Zr5Si4 [P41212]
functional: r2SCAN
V/N: 18.5 Å^3/atom

GeLi$_5$P$_3$ [P2$_1$/c, No. 14]
functional: r2SCAN
V/N: 15.9 Å^3/atom

Ag3Zn2Ga4 [P3m1]
functional: r2SCAN
V/N: 16.9 Å^3/atom

antiperovskite CInY$_3$
functional: r2SCAN
V/N: 23.8 Å^3/atom